Computed values

orthorhombic In4AlSb5 (indium aluminum antimonide) (space group Imm2) | PBEsol+D3(BJ) | volume 33 Å³/atom